Formula  Symmetry  Case  Theory  Hole conductivity effective mass (HSE06 bands) [m_e]
SrTi2O5  Cmcm  -  a thermal average over PBEsol's bands (fitted to HSE06's)  1.154
zinc-blende BP  -  -  a thermal average over PBEsol's bands (fitted to HSE06's, with spin-orbit coupling)  0.440
ordered W0.5Mo0.5TeSe  P-6m2, No. 187  carriers: holes  a thermal average over PBEsol's bands (fitted to HSE06's, with spin-orbit coupling)  1.023
SiAs4S8  I-4, No. 82  carriers: holes  a thermal average over PBEsol's bands (fitted to HSE06's, with spin-orbit coupling)  2.595
TiOS  P2_13, No. 198  carriers: holes  a thermal average over PBEsol's bands (fitted to HSE06's, with spin-orbit coupling)  1.073
Zn5OS4  I-4, No. 82  carriers: holes  a thermal average over PBEsol's bands (fitted to HSE06's, with spin-orbit coupling)  1.113
wurtzite GaN  -  -  a thermal average over PBEsol's bands (fitted to HSE06's, with spin-orbit coupling)  1.531
SiC  P-3m1, No. 164  carriers: holes  a thermal average over PBEsol's bands (fitted to HSE06's, with spin-orbit coupling)  1.014